Relaxed structures from a DFT study of Cd on Al's site at the Al core of the 30° Shockley partial in AlP (F-43m)

They can include metastable forms and reference structures, such as a clean host or a free molecule. Learned potentials proposed many of the starting structures, and made any amorphous part.

Carriers that the clean core traps (288 Al and 288 P atoms, charge +2), relaxed in r2SCAN:
576
Lattice="20.7067 -18.9869 0.9243 19.6401 18.9869 -0.847 0 0 15.4947" pbc="T T T"
P 12.066 9.078 -0.36
Al 14.317 9.863 -0.251
Al 27.742 9.87 -0.308
P 16.6 5.922 -0.197
P 23.32 5.914 -0.162
Al 18.84 6.703 -0.164
Al 25.542 6.71 -0.211
P 18.815 9.073 -0.184
P 25.519 9.073 -0.226
Al 21.052 9.859 -0.177
P 14.342 12.245 -0.236
Al 16.595 13.025 -0.161
Al 23.286 13.017 -0.177
P 21.158 2.752 -0.079
Al 23.379 3.547 -0.095
Al 16.667 3.554 -0.128
P 21.055 12.229 -0.149
P 16.656 15.401 -0.084
P 23.308 15.388 -0.107
Al 18.91 16.204 -0.058
Al 14.696 0.402 0.042
Al 21.282 0.385 0.042
P 12.533 -0.445 0.128
Al 19.191 -2.769 0.165
Al 25.933 -2.776 0.242
Al 12.557 -2.819 0.272
P 28.291 -6.715 0.379
Al 10.36 -6.077 0.445
P 30.558 -3.492 0.39
Al 30.537 -5.896 0.471
P 10.397 -3.753 0.451
P 8.102 -6.764 0.567
Al 5.883 -2.796 0.677
Al 32.828 -2.732 0.777
P 5.931 -0.413 0.809
Al 3.774 0.427 0.91
P 39.79 -0.405 1.001
P 32.973 -0.358 1.109
Al 37.573 0.399 1.053
P 4.087 2.781 1.152
Al 6.364 3.549 1.221
P 6.419 5.921 1.324
Al 33.313 3.632 1.406
P 33.353 5.986 1.448
Al 8.681 6.679 1.501
P 9.252 -0.594 1.611
P 11.03 2.712 1.608
P 31.085 2.926 1.578
Al 28.876 6.774 1.612
P 28.87 9.126 1.617
Al 10.941 9.886 1.557
Al 13.27 3.544 1.724
P 13.215 5.915 1.65
P 26.671 5.932 1.718
Al 15.463 6.703 1.726
P 15.448 9.078 1.697
Al 24.401 9.859 1.72
P 24.397 12.226 1.745
P 17.798 2.759 1.832
P 24.507 2.756 1.847
Al 20.031 3.546 1.848
Al 26.717 3.565 1.793
P 19.966 5.914 1.782
Al 22.198 6.702 1.775
P 22.171 9.071 1.757
Al 17.693 9.861 1.75
P 17.709 12.236 1.777
Al 19.95 13.026 1.796
P 29.002 -0.425 1.908
P 20.001 15.4 1.871
Al 22.239 16.204 1.854
P 15.726 -0.398 2.033
P 22.418 -0.411 1.989
Al 11.359 0.383 1.982
Al 17.948 0.395 1.99
Al 24.63 0.389 1.979
P 18.088 -16.216 2.108
Al 20.328 -15.415 2.075
P 20.326 -3.562 2.11
Al 15.854 -2.767 2.135
Al 22.557 -2.778 2.119
P 20.391 -13.045 2.158
Al 22.634 -12.257 2.17
Al 15.944 -12.227 2.217
P 15.943 -9.864 2.245
P 22.654 -9.884 2.201
Al 18.177 -9.082 2.202
Al 24.899 -9.103 2.246
P 18.152 -6.714 2.188
P 24.89 -6.728 2.222
Al 20.386 -5.931 2.174
P 13.636 -3.57 2.231
P 27.09 -3.567 2.208
Al 31.056 0.651 2.167
Al 13.677 -5.939 2.268
Al 27.132 -5.942 2.293
Al 9.225 -2.898 2.302
Al 29.325 -2.752 2.254
P 29.408 -9.916 2.385
Al 11.469 -9.1 2.376
P 11.456 -6.742 2.407
P 31.668 -6.705 2.433
Al 6.983 -5.981 2.515
Al 33.927 -5.944 2.617
P 6.998 -3.616 2.565
Al 7.24 0.393 2.62
P 33.982 -3.563 2.69
Al 36.255 -2.784 2.784
P 2.744 -0.407 2.855
Al 0.536 0.404 2.9
P 36.455 -0.413 2.968
Al 34.245 0.379 3.042
P 7.543 2.714 3.143
P 34.393 2.763 3.296
Al 32.242 6.76 3.405
Al 9.825 3.457 3.481
P 9.818 5.852 3.465
P 29.997 6.035 3.534
P 12.066 9.075 3.514
Al 30.026 3.692 3.556
Al 12.063 6.685 3.566
P 25.526 9.084 3.648
Al 14.317 9.861 3.623
Al 27.749 9.889 3.568
P 14.339 12.241 3.638
P 14.406 2.753 3.7
P 27.858 2.762 3.712
Al 16.655 3.543 3.749
P 16.594 5.914 3.678
P 23.326 5.918 3.711
Al 18.836 6.701 3.711
Al 25.549 6.717 3.658
P 18.816 9.074 3.69
Al 21.054 9.863 3.696
P 21.065 12.237 3.724
Al 16.591 13.023 3.715
Al 23.3 13.03 3.696
P 21.165 2.755 3.795
Al 23.385 3.55 3.776
P 16.647 15.398 3.794
P 23.355 15.407 3.765
Al 18.897 16.201 3.819
P 19.091 -0.404 3.924
P 25.751 -0.41 3.938
Al 14.54 0.393 3.936
Al 21.306 0.389 3.917
Al 27.964 0.38 3.881
P 21.432 -16.211 4.005
Al 23.682 -15.415 4.02
Al 19.205 -2.771 4.04
P 12.28 -0.409 4.048
Al 16.981 -15.414 4.058
P 17.042 -13.041 4.136
P 23.752 -13.044 4.109
Al 19.279 -12.248 4.103
P 19.291 -9.877 4.135
Al 21.53 -9.091 4.134
P 21.513 -6.719 4.119
Al 17.036 -5.929 4.127
Al 23.753 -5.939 4.145
P 16.982 -3.562 4.068
P 23.699 -3.568 4.075
Al 25.933 -2.775 4.113
Al 26.003 -12.261 4.176
P 26.034 -9.882 4.195
Al 14.831 -9.084 4.193
P 14.809 -6.721 4.187
P 28.298 -6.706 4.249
P 30.572 -3.467 4.242
Al 12.493 -2.773 4.151
P 12.604 -9.877 4.279
Al 28.285 -9.098 4.298
Al 10.306 -5.914 4.328
Al 30.542 -5.876 4.336
P 10.258 -3.509 4.34
P 8.095 -6.735 4.443
Al 5.957 -2.793 4.546
Al 32.867 -2.764 4.63
P 6.221 -0.417 4.637
Al 3.955 0.394 4.759
Al 31.134 0.65 4.776
P 39.755 -0.41 4.887
Al 37.553 0.402 4.934
P 33.2 -0.43 5.011
P 4.117 2.763 5.018
Al 6.382 3.538 5.078
P 6.428 5.914 5.186
Al 33.349 3.64 5.257
P 33.366 5.993 5.321
Al 8.684 6.68 5.367
Al 10.941 9.889 5.427
P 10.984 2.683 5.508
P 31.143 2.906 5.464
P 13.203 5.897 5.528
Al 28.877 6.775 5.482
P 28.87 9.127 5.492
Al 13.245 3.519 5.608
Al 26.721 3.563 5.63
P 26.672 5.931 5.588
Al 15.454 6.694 5.6
Al 22.198 6.702 5.645
P 15.444 9.071 5.571
P 22.169 9.07 5.63
Al 17.69 9.858 5.623
Al 24.399 9.856 5.592
P 17.708 12.233 5.65
P 24.391 12.222 5.623
P 17.802 2.76 5.702
P 24.511 2.756 5.718
Al 20.033 3.547 5.718
P 19.966 5.915 5.654
Al 19.95 13.026 5.667
P 20.004 15.401 5.739
Al 22.243 16.209 5.715
P 15.741 -0.405 5.844
P 29.212 -0.351 5.824
Al 17.956 0.395 5.833
Al 20.324 -15.411 5.949
P 22.422 -0.409 5.876
Al 24.636 0.39 5.855
P 18.084 -16.213 5.978
P 20.39 -13.04 6.032
Al 22.632 -12.247 6.044
P 20.329 -3.559 5.991
Al 15.854 -2.772 5.992
Al 22.561 -2.776 5.995
Al 15.955 -12.222 6.087
P 15.948 -9.859 6.124
P 22.658 -9.874 6.074
Al 18.181 -9.078 6.078
Al 24.904 -9.093 6.121
P 18.154 -6.711 6.068
P 24.901 -6.715 6.094
Al 13.681 -5.945 6.123
Al 20.388 -5.929 6.051
P 13.637 -3.578 6.062
P 27.122 -3.542 6.073
Al 29.363 -2.711 6.111
Al 11.236 0.373 6.066
Al 11.47 -9.104 6.213
P 11.458 -6.748 6.211
Al 27.146 -5.924 6.161
P 29.409 -9.916 6.255
P 31.666 -6.702 6.301
Al 6.977 -5.99 6.404
Al 9.196 -2.892 6.403
Al 33.929 -5.957 6.496
P 6.976 -3.63 6.479
P 33.985 -3.578 6.573
Al 36.255 -2.787 6.666
P 2.766 -0.399 6.665
Al 0.55 0.404 6.739
Al 7.117 0.415 6.709
P 36.47 -0.415 6.878
Al 34.288 0.43 6.919
P 7.504 2.751 7.039
P 9.205 -0.584 7.081
P 34.419 2.791 7.168
P 9.81 5.867 7.34
Al 32.243 6.777 7.268
Al 9.801 3.477 7.369
Al 30.005 3.665 7.379
P 30.008 6.011 7.402
Al 12.06 6.689 7.439
P 12.065 9.079 7.386
Al 27.742 9.87 7.444
Al 25.543 6.709 7.528
P 25.519 9.073 7.521
Al 14.318 9.859 7.499
P 14.344 12.24 7.517
P 14.43 2.756 7.569
P 27.838 2.788 7.582
Al 23.381 3.548 7.643
Al 16.665 3.556 7.619
P 16.598 5.923 7.551
P 23.32 5.915 7.584
Al 18.839 6.704 7.583
P 18.814 9.074 7.564
Al 21.051 9.86 7.569
P 21.054 12.23 7.599
Al 16.596 13.022 7.59
Al 23.285 13.018 7.57
P 23.307 15.388 7.641
Al 27.998 0.43 7.701
P 21.159 2.753 7.668
P 16.657 15.4 7.671
Al 18.912 16.203 7.695
P 19.06 -0.4 7.802
P 25.8 -0.404 7.799
Al 14.694 0.402 7.789
Al 21.286 0.387 7.792
P 21.437 -16.211 7.872
Al 17.009 -15.403 7.935
Al 23.689 -15.416 7.882
P 16.964 -3.554 7.943
P 23.714 -3.56 7.947
Al 19.193 -2.767 7.913
P 12.532 -0.445 7.875
P 17.051 -13.034 8.011
P 23.754 -13.044 7.974
Al 26.008 -12.27 8.043
Al 19.287 -12.243 7.978
P 19.298 -9.873 8.009
Al 21.536 -9.087 8.009
P 21.521 -6.715 7.992
Al 17.026 -5.924 8.002
Al 23.761 -5.933 8.017
Al 12.556 -2.819 8.019
Al 25.953 -2.773 7.977
P 26.035 -9.889 8.066
Al 14.823 -9.076 8.066
P 14.794 -6.71 8.064
P 28.294 -6.71 8.122
P 30.559 -3.483 8.116
P 12.586 -9.851 8.152
Al 28.284 -9.104 8.17
Al 10.36 -6.077 8.193
Al 30.539 -5.893 8.209
P 10.396 -3.753 8.199
P 8.102 -6.763 8.318
Al 5.882 -2.795 8.425
Al 32.839 -2.795 8.494
P 5.93 -0.413 8.558
Al 3.774 0.427 8.661
P 33.095 -0.41 8.809
P 39.801 -0.407 8.764
Al 37.59 0.402 8.817
P 4.087 2.782 8.901
Al 6.364 3.549 8.969
Al 33.372 3.65 9.121
P 6.419 5.921 9.072
Al 31.102 0.645 9.196
P 33.36 5.995 9.186
Al 8.681 6.679 9.248
P 31.129 2.93 9.327
Al 10.941 9.885 9.302
P 9.252 -0.593 9.358
P 11.029 2.712 9.355
P 13.214 5.916 9.397
Al 28.882 6.762 9.352
P 15.447 9.077 9.448
P 28.873 9.115 9.367
Al 13.269 3.544 9.471
Al 26.705 3.575 9.51
P 19.964 5.915 9.528
P 26.671 5.937 9.462
Al 15.462 6.703 9.475
Al 22.195 6.704 9.519
P 22.169 9.072 9.503
Al 17.693 9.86 9.499
Al 24.399 9.859 9.465
P 17.709 12.235 9.527
P 24.396 12.226 9.492
Al 19.95 13.024 9.545
P 17.796 2.759 9.577
P 24.505 2.756 9.588
Al 20.028 3.547 9.591
P 20.002 15.398 9.623
Al 22.24 16.203 9.604
P 22.436 -0.408 9.734
P 29.121 -0.391 9.723
Al 11.358 0.383 9.729
Al 17.943 0.395 9.736
Al 24.652 0.392 9.714
Al 20.336 -15.412 9.825
P 15.723 -0.399 9.779
P 18.096 -16.213 9.858
P 20.395 -13.041 9.907
Al 22.638 -12.253 9.918
P 22.659 -9.879 9.948
Al 18.181 -9.079 9.948
P 18.155 -6.711 9.935
Al 20.39 -5.928 9.92
P 20.332 -3.558 9.856
Al 15.852 -2.767 9.882
Al 22.565 -2.775 9.864
Al 15.956 -12.222 9.959
P 15.946 -9.861 9.99
Al 24.904 -9.097 9.993
P 24.899 -6.718 9.969
Al 13.677 -5.94 10.014
Al 27.144 -5.934 10.037
P 13.635 -3.571 9.978
P 27.115 -3.549 9.953
Al 9.225 -2.897 10.049
Al 29.364 -2.77 10.005
P 29.407 -9.916 10.132
Al 11.47 -9.103 10.12
P 11.456 -6.745 10.154
P 31.665 -6.704 10.178
Al 6.981 -5.979 10.263
P 6.998 -3.615 10.313
Al 33.926 -5.951 10.368
P 33.972 -3.562 10.445
Al 7.242 0.394 10.368
Al 36.248 -2.789 10.534
P 2.746 -0.408 10.609
P 36.419 -0.409 10.725
Al 0.538 0.404 10.659
Al 34.236 0.446 10.782
P 7.543 2.715 10.89
P 34.401 2.8 11.046
Al 32.25 6.754 11.149
Al 9.825 3.458 11.229
P 9.818 5.853 11.212
Al 29.978 3.661 11.289
P 30.009 6.001 11.277
Al 12.063 6.685 11.313
P 12.065 9.076 11.261
Al 27.748 9.888 11.312
P 14.406 2.752 11.447
P 16.594 5.913 11.426
Al 25.543 6.721 11.402
P 18.816 9.072 11.438
P 25.524 9.085 11.393
Al 14.315 9.863 11.373
Al 21.054 9.862 11.444
P 14.336 12.247 11.392
Al 23.301 13.029 11.444
P 21.16 2.755 11.537
P 27.817 2.788 11.459
Al 16.654 3.543 11.497
Al 23.377 3.553 11.516
P 23.322 5.92 11.455
Al 18.836 6.7 11.458
P 21.066 12.236 11.472
Al 16.589 13.023 11.463
P 16.641 15.401 11.544
P 23.357 15.406 11.513
Al 27.958 0.439 11.634
Al 18.894 16.2 11.568
P 19.088 -0.405 11.666
P 25.774 -0.411 11.679
Al 14.539 0.393 11.683
Al 21.301 0.389 11.653
P 21.433 -16.211 11.757
Al 17.005 -15.401 11.809
Al 23.683 -15.415 11.77
P 16.981 -3.564 11.814
P 23.707 -3.563 11.822
Al 19.204 -2.772 11.784
P 12.279 -0.41 11.795
P 17.044 -13.033 11.885
P 23.751 -13.043 11.858
Al 26.002 -12.262 11.924
Al 19.284 -12.244 11.851
P 19.293 -9.873 11.883
P 26.032 -9.883 11.943
Al 14.83 -9.087 11.94
Al 21.533 -9.088 11.882
P 14.807 -6.724 11.934
P 21.516 -6.716 11.865
Al 17.035 -5.931 11.874
Al 23.757 -5.937 11.892
Al 12.492 -2.774 11.898
Al 25.944 -2.781 11.861
P 12.602 -9.884 12.025
Al 28.283 -9.103 12.046
P 28.292 -6.71 11.999
P 30.556 -3.49 12.007
Al 10.306 -5.915 12.075
Al 30.538 -5.901 12.09
P 10.258 -3.511 12.087
P 8.095 -6.736 12.189
Al 5.958 -2.792 12.294
Al 32.834 -2.787 12.382
P 6.224 -0.416 12.385
Al 3.96 0.394 12.508
P 39.733 -0.409 12.636
P 33.07 -0.397 12.695
Al 37.526 0.406 12.692
P 4.119 2.763 12.766
Al 6.384 3.538 12.826
P 6.428 5.914 12.934
Al 33.363 3.647 13.023
P 33.357 5.993 13.076
Al 8.685 6.679 13.115
Al 31.097 0.647 13.233
P 31.117 2.935 13.222
Al 28.874 6.768 13.226
P 28.87 9.12 13.231
Al 10.941 9.885 13.177
P 10.985 2.683 13.256
P 13.203 5.898 13.275
P 26.665 5.941 13.334
Al 15.454 6.694 13.348
P 15.444 9.071 13.318
Al 24.399 9.855 13.34
P 17.802 2.758 13.448
Al 13.246 3.519 13.355
Al 26.69 3.58 13.399
P 19.966 5.914 13.401
Al 22.197 6.701 13.393
P 22.169 9.069 13.378
Al 17.691 9.857 13.371
P 17.709 12.233 13.396
P 24.392 12.22 13.37
Al 19.951 13.025 13.414
P 24.492 2.757 13.46
Al 20.033 3.546 13.465
P 20.005 15.4 13.485
Al 22.244 16.208 13.461
P 15.74 -0.406 13.59
P 22.408 -0.412 13.609
P 29.096 -0.401 13.606
Al 17.956 0.393 13.578
Al 24.615 0.391 13.591
P 18.079 -16.213 13.734
Al 20.322 -15.412 13.701
P 20.326 -3.562 13.736
Al 15.853 -2.773 13.738
Al 22.557 -2.779 13.741
P 20.387 -13.041 13.781
Al 15.952 -12.224 13.84
Al 22.63 -12.249 13.793
P 22.655 -9.877 13.822
Al 18.178 -9.081 13.826
P 18.151 -6.713 13.815
P 24.896 -6.72 13.844
Al 20.386 -5.931 13.798
P 13.637 -3.58 13.809
P 27.107 -3.553 13.832
Al 11.237 0.373 13.814
P 15.943 -9.862 13.872
Al 24.901 -9.097 13.87
Al 13.681 -5.947 13.871
Al 27.14 -5.937 13.916
Al 29.354 -2.776 13.9
P 29.409 -9.917 14.003
Al 11.469 -9.108 13.961
P 11.458 -6.752 13.957
P 31.665 -6.706 14.055
Al 6.977 -5.99 14.149
Al 33.922 -5.939 14.247
P 6.977 -3.63 14.226
Al 9.197 -2.893 14.15
P 33.963 -3.551 14.333
Al 36.24 -2.785 14.414
P 2.764 -0.4 14.408
Al 0.547 0.404 14.481
Al 7.119 0.416 14.457
P 36.395 -0.407 14.613
Al 34.196 0.43 14.725
P 9.207 -0.584 14.829
P 7.505 2.751 14.786
P 34.393 2.79 14.936
Al 32.235 6.774 15.033
Al 9.802 3.477 15.116
P 9.811 5.867 15.088
P 29.995 6.02 15.148
Al 29.969 3.677 15.187
Al 12.06 6.689 15.187
P 14.431 2.756 15.317
P 27.807 2.786 15.326
P 19.057 -0.402 15.547
P 25.731 -0.411 15.536
Al 27.914 0.429 15.5
P 21.437 -16.213 15.62
Al 23.689 -15.417 15.629
Al 16.991 -15.407 15.69
P 23.753 -13.046 15.722
Al 19.279 -12.247 15.727
P 21.514 -6.721 15.74
Al 17.024 -5.925 15.749
P 16.963 -3.556 15.69
P 23.699 -3.568 15.695
P 17.042 -13.038 15.762
Al 26.007 -12.273 15.791
P 19.292 -9.877 15.757
P 26.033 -9.892 15.814
Al 14.82 -9.078 15.817
Al 21.531 -9.092 15.757
P 14.792 -6.712 15.812
Al 23.753 -5.94 15.767
P 12.583 -9.853 15.902
Al 28.283 -9.107 15.919
